First-principles data

Formula, Space group, Case, Functional, Remark, Result
4H-silicon carbide, -, "interstitial Ta (Ta(i)), 4H polytype, +3 charge state, defect concentration 1×10²⁰ cm⁻³, free-carrier scattering neglected, directionally averaged", HSE06 (partly with r2SCAN force constants) + T-matrix and Boltzmann transport, "the same calculation in r2SCAN missed its lab check on dopants that give free carriers; the defect's scattering is probably a little low; from a small supercell, whose images affect the defect strongly", lattice thermal conductivity at room temperature with a boundary scattering length of 20 nm 20.4 W m⁻¹ K⁻¹; lattice thermal conductivity at room temperature with a boundary scattering length of 100 nm 35.4 W m⁻¹ K⁻¹; lattice thermal conductivity at room temperature with a boundary scattering length of 1000 nm 50.2 W m⁻¹ K⁻¹
beta-Si3N4, P63/m, "P on N's site, 6h N site, charge -2, P relaxed off the site, no free-carrier scattering, 1e20 defects/cm³", PBEsol (partly with r2SCAN force constants) + T-matrix and Boltzmann transport, the same calculation in r2SCAN missed its lab check on dopants that give free carriers; the defect's scattering is probably a little low; this method makes the pure crystal's conductivity far too high, 300 K lattice thermal conductivity k_⊥c 55.4 W m⁻¹ K⁻¹; κ_ph(300 K) along c 89.5 W m⁻¹ K⁻¹